Simulation summary

| compound | symmetry | case | theory | remark | result |
|---|---|---|---|---|---|
| PdScY | P31m, trigonal | neutral V$_\text{Sc}$ center, 27-atom host supercell | DFT (r2SCAN) | - | N(E) within ~0.4 eV of E$_{F}$ 1.017 states/eV per atom |
| CaZnGe | P63/mmc | neutral Ca vacancy, 24-atom cell | DFT-LDA | - | N(E) within ~0.4 eV of E$_{F}$ 0.388 states/eV per atom |
| PtHfSe$_{3}$Te | C2/m, monoclinic | - | r2SCAN+rVV10 | - | N(E) within ~0.4 eV of E$_{F}$ 0.204 states/eV per atom |
| Zr$_{4}$Hf$_{2}$S$_{3}$ | P$\bar{1}$, triclinic | - | DFT (PBEsol) | - | N(E) within ~0.4 eV of E$_{F}$ 0.488 states/eV per atom; G$_{VRH}$ 52.40 GPa; VRH Young's modulus 139.0 GPa; highest Γ-point phonon frequency of the simulation cell 377.7 cm⁻¹; ΔE$_{mix}$ vs. P$\bar{3}$m1 Zr$_{2}$S and P$\bar{3}$m1 Hf$_{2}$S 1.753 meV/atom; ν (Hill average) 0.327 |
| Hf2Co12P7 | P-6 | neutral Co vacancy (site 4 of 4), 42-atom cell | DFT (PBEsol) | - | N(E) within ~0.4 eV of E$_{F}$ 0.685 states/eV per atom; spin polarisation near the Fermi level -9.60 %; net spin magnetisation per cell 6.401 μ_B; largest local spin magnetic moment μ$_{spin}$ 0.739 μ_B |
| GaNiFe$_{2}$ | I4/mmm, tetragonal | - | mBEEF | - | N(E) within ~0.4 eV of E$_{F}$ 0.748 states/eV per atom; spin polarisation near the Fermi level -53.51 %; largest local spin magnetic moment μ$_{spin}$ 2.596 μ_B |
| InPd$_{3}$Mg$_{4}$ | P4/mmm, tetragonal | - | DFT (r2SCAN) | - | N(E) within ~0.4 eV of E$_{F}$ 0.329 states/eV per atom |
| ScSrAs | P4/nmm, tetragonal | - | r2SCAN+rVV10 | - | N(E) within ~0.4 eV of E$_{F}$ 0.787 states/eV per atom |
| Sn$_{3}$Pd$_{8}$ | C2/m, monoclinic | - | DFT (PBEsol) | - | N(E) within ~0.4 eV of E$_{F}$ 0.431 states/eV per atom |
| AgIrMo5Ti | #25 | Au_Ag center, substituted fraction x = 1/4 | DFT (r2SCAN) | - | N(E) within ~0.4 eV of E$_{F}$ 0.937 states/eV per atom |
| NaCl-type manganese mononitride | - | F$_\text{N}$ center, sublattice concentration 1/16 | DFT-LDA | not the ground state | N(E) within ~0.4 eV of E$_{F}$ 0.731 states/eV per atom; spin polarisation near the Fermi level -2.79 %; net spin magnetisation per cell 47.87 μ_B; largest local spin magnetic moment μ$_{spin}$ 2.948 μ_B |
| Mg2Rh3Si | Cmmm | - | r2SCAN+SOC | - | N(E) within ~0.4 eV of E$_{F}$ 0.220 states/eV per atom |
| ZnCu$_{2}$Y$_{3}$Mg$_{3}$ | P31m, trigonal | Ni$_\text{Cu}$ center, sublattice concentration 1/6 | vdW-DF3-opt1 | - | N(E) within ~0.4 eV of E$_{F}$ 0.774 states/eV per atom |
| MAX-phase GaTi$_{2}$C | - | Li$_\text{Ga}$ center, sublattice concentration 1/8 | MS-PBEl | - | N(E) within ~0.4 eV of E$_{F}$ 0.469 states/eV per atom |
| TiNb$_{2}$Ta$_{3}$C$_{6}$ | P1, triclinic | - | SCAN+rVV10 | - | N(E) within ~0.4 eV of E$_{F}$ 0.317 states/eV per atom |
| NbTiBa$_{2}$O$_{6}$ | Fm$\bar{3}$m, cubic | Pt$_\text{Ti}$ center, sublattice concentration 1/4 | DFT (r2SCAN) | doubtful: a missing or small moment may come from starting with too little spin, or none | N(E) within ~0.4 eV of E$_{F}$ 0.209 states/eV per atom |
| ScCaB$_{4}$ | P6/mmm, hexagonal | Lu$_\text{Sc}$ center, sublattice concentration 1/4 | hybrid DFT (HSE06) | - | N(E) within ~0.4 eV of E$_{F}$ 0.163 states/eV per atom |
| Al$_{10}$Cu$_{2}$MoW$_{3}$ | P4/mmm, tetragonal | Pb$_\text{Al}$ center (next to 6 Al, 2 Cu, 1 Mo and 3 W), sublattice concentration 1/20 | DFT (PBEsol) | - | N(E) within ~0.4 eV of E$_{F}$ 0.240 states/eV per atom |
| Ga$_{5}$Cu | I4/mcm, tetragonal | neutral Cu$_\text{i}$ center, 24-atom host supercell | DFT (PBEsol) | - | N(E) within ~0.4 eV of E$_{F}$ 0.342 states/eV per atom |
| GaSc$_{3}$O | P6$_{3}$/mmc, hexagonal | - | hybrid DFT (HSE06) | - | N(E) within ~0.4 eV of E$_{F}$ 0.664 states/eV per atom |
| Mo$_{4}$Ti$_{4}$C$_{3}$N$_{5}$ | P3m1, trigonal | - | HSE12s | - | N(E) within ~0.4 eV of E$_{F}$ 0.388 states/eV per atom |
| r-Al$_{2}$Ti | - | Sb$_\text{Al}$ center (next to 8 Al and 4 Ti), sublattice concentration 1/16 | DFT (r2SCAN) | - | N(E) within ~0.4 eV of E$_{F}$ 0.478 states/eV per atom |
| MnMgP | P4/nmm, tetragonal | - | hybrid DFT (HSE06) | - | N(E) within ~0.4 eV of E$_{F}$ 0.152 states/eV per atom; spin polarisation near the Fermi level -91.22 %; largest local spin magnetic moment μ$_{spin}$ 3.961 μ_B |
| Pt$_{2}$W | Immm, orthorhombic | - | HSE12s | - | N(E) within ~0.4 eV of E$_{F}$ 0.412 states/eV per atom |